When H_Te in trigonal tellurium [P3₁21] is calculated with DD-RSH-CAM, the shortest H–Te bond length, q = +1 is 1.71 Å, the H displacement from the ideal lattice site, charge state +1 is 1.25 Å, the shortest H–Te bond length, q = -1 is 1.69 Å and the H displacement from the ideal lattice site, charge state -1 is 1.24 Å.
We ran DFT-HSE06 on interstitial H in rhombohedral Sb2Te3 [R-3m] and found that its shortest H–Te bond length, q = +1 is 1.90 Å and its shortest H–Sb bond length, q = -1 is 1.72 Å.